First-principles data

With r2SCAN, we obtain for BaAg2AuIn (Imm2) a stiffness matrix element C11 of 68.8 GPa, a stiffness matrix element C12 of 42.5 GPa, a stiffness matrix element C13 of 53.7 GPa, a stiffness matrix element C22 of 71.5 GPa, a stiffness matrix element C23 of 52.0 GPa and a stiffness matrix element C33 of 81.9 GPa.
Calculations on monoclinic C₈H₈OS (P2₁/c, monoclinic) with r2SCAN+rVV10 yield a hole effective mass at 9° from the a axis of 6.0 m₀, an effective mass of holes at 9° to the ab-plane normal of 6.8 m₀ and a hole effective mass along b of 10 m₀.
Calculations on Pb2NpCl8 (C2/m) with r2SCAN+rVV10 yield a dNN(Np–Cl) of 2.54 Å and a dNN(Pb–Cl) of 2.75 Å.
With r2SCAN, we obtain for orthorhombic TlY₂AgS₄ (Cmcm, orthorhombic) a Tl 6s PDOS per atom integrated over occupied states of 1.9, a band center ε_6s − E_VBM of occupied Tl states of -4.40 eV, a Tl 6p PDOS per atom integrated over occupied states of 0.9, an Ag 4d PDOS per atom integrated over occupied states of 9.7, a band center ε_4d − E_VBM of occupied Ag states of -4.09 eV and an Y 4d PDOS per atom integrated over occupied states of 1.7.